HSE gives Zr replacing Ti (3-fold site) in Ti3ZnC2 MAX phase (1 in every 24 substituted) a ΔE_sub of 0.38 eV.
GW (G₀W₀@HSE06) predicts that ZnAlGaSe4 (Imma) has a calculated band-gap energy of 1.67 eV.
r²SCAN predicts that AgBi3O4Br2(1 1 0) surface (Amm2) (3.9-Å-thick slab) has a valence band maximum below the vacuum level of 6.28 eV.
GGA-PBEsol predicts that ScCoSn4 (Fmmm) has a D(E) averaged from about 0.4 eV below to about 0.4 eV above EF of 0.540 states/eV per atom.
r²SCAN predicts that Ti3Ga(1 0 0) surface (Pmmn) (6.9-Å-thick slab) has a vacuum work function of 4.34 eV.
B3LYP predicts that TiSiO4 (F-43m) has a calculated largest eigenvalue gap in the neighborhood of the Fermi level of 6.093 eV and a calculated HOMO-LUMO gap of 6.093 eV.
HSE gives La3Mn2Sb3O14 (R-3m) a largest atomic spin magnetic moment of 4.587 Bohr magnetons.
r2SCAN+SOC predicts that a neutral Si antisite on the C site in ordered Nb2CSi0.5Sn0.5 (P-6m2) (32-site supercell, all Δμ = 0 relative to the elemental phases) has an E_f of 2.54 eV.
MACE-MPA-0 (machine-learned potential) gives Sc3Ru2Co (P4/mmm) a lowest ω_opt(Γ) (< 0 if imaginary) of 86.74 cm^-1.
vdW-DF2 gives a neutral Zn self-interstitial in ScZnIn (P6_3mc) (36-site supercell, all Δμ = 0 relative to the elemental phases) (remark: doubtful: it includes the strain energy of another functional's geometry) an E_f of 1.79 eV.
rVV10 predicts that Ca replacing Ag in AgNCO (P2_1/m) (1 in every 8 substituted) has an a of 3.360 Å, a cell length b of 6.373 Å, a unit cell dimension c of 5.877 Å, a mean dopant–neighbour distance over the 2 closest atoms of 2.338 Å and a volumetric strain based on volume per atom of 1.869 %.
r2SCAN+SOC predicts that SrLaCu2Sb2(11-20) surface (P-3m1) (4.4-Å-thick slab) (remark: doubtful: it includes the strain energy of another functional's geometry) has a surface energy γ of 0.96 J m-2.